Calculated properties

Calculations on ThCr2Si2-type Ir$_{2}$Si$_{2}$Y with DFT (r2SCAN) yield a density of 10.73 g/cm³, an energy above competing phases of -95 meV/atom, a cohesive energy of 6.72 eV/atom and a states at Fermi level of 0.35 per eV per atom.
With DFT (PBEsol), we obtain for AuPb3 (I-42m) a density of 12.81 g/cm³ and a states at Fermi level of 0.46 per eV per atom. In the lab, AuPb3 (I-42m) shows a density of 12.8 g/cm³ (tetragonal).
Calculations on MgCuO2 (C2/m) with DFT (r2SCAN) yield a density of 5.10 g/cm³, an energy above competing phases of 50 meV/atom and a cohesive energy of 4.64 eV/atom.
With DFT (r2SCAN), we obtain for C$_{2}$PdTi$_{3}$ (P6$_{3}$/mmc, hexagonal) a density of 6.24 g/cm³, an energy above competing phases of 25 meV/atom, a cohesive energy of 6.43 eV/atom and a states at Fermi level of 0.73 per eV per atom.
With DFT (r2SCAN), we obtain for BaAu2S2 (I41/amd) a density of 7.30 g/cm³, an energy above competing phases of -59 meV/atom and a cohesive energy of 4.06 eV/atom.
With DFT (r2SCAN), we obtain for SrTeO3 (P21/c) a density of 5.09 g/cm³, an energy above competing phases of -11 meV/atom and a cohesive energy of 4.62 eV/atom. As measured, SrTeO3 (phase not stated) has a density of 4.82 g/cm³.
Calculations on C15 Fe$_{2}$Sc with DFT (r2SCAN) yield a density of 5.96 g/cm³, an energy above competing phases of -76 meV/atom, a cohesive energy of 4.62 eV/atom and a states at Fermi level of 0.63 per eV per atom.
With r2SCAN+U+rVV10, we obtain for Cl$_{8}$Fe$_{2}$Mn (C2/m, monoclinic) a density of 2.65 g/cm³ and an energy above competing phases of 53 meV/atom.
Calculations on Al$_{12}$CdO$_{19}$ (P6$_{3}$/mmc, hexagonal) with r2SCAN+rVV10 yield a density of 4.24 g/cm³, an energy above competing phases of 33 meV/atom and a cohesive energy of 6.34 eV/atom.
Calculations on K2NaAlAs2 (Ibam) with DFT (r2SCAN) yield a density of 2.84 g/cm³, an energy above competing phases of -62 meV/atom and a cohesive energy of 2.75 eV/atom. Experiment gives it a density of 2.85 g/cm³ (orthorhombic, X-ray density).
Calculations on AlB$_{2}$O$_{6}$Sb (R$\bar{3}$, rhombohedral) with DFT (r2SCAN) yield a density of 4.46 g/cm³, an energy above competing phases of 82 meV/atom and a cohesive energy of 5.95 eV/atom.
With DFT (r2SCAN), we obtain for NTiZr (Pmmn, orthorhombic) a density of 5.86 g/cm³, an energy above competing phases of 73 meV/atom, a cohesive energy of 6.40 eV/atom and a states at Fermi level of 0.61 per eV per atom.